At the HISS level, perovskite GaO₃Y [Pnma, No. 62] shows a computed lowest direct band-gap energy E_dir of 6.889 eV. At the TM level, a neutral mercury-on-cadmium antisite defect (next to 3 Se and 1 Te) in Cd₂HgSeTe₂ [P3m1, No. 156] (cell size N_atoms = 36) shows a computed HOMO-LUMO gap of 0.000 eV.